DFT results

Ge in place of one Ni atom 3.8 Å below the Si-terminated NiSi2(111) surface by RPBE on rescaled rev-vdW-DF2 geometries (remark: the same calculation in rev-vdW-DF2 missed its lab check on pure metals) → Ge-for-Ni substitutional energy E$_{subst}$ (reference states: pure solid Ge, pure ferromagnetic solid Ni) 3.64 eV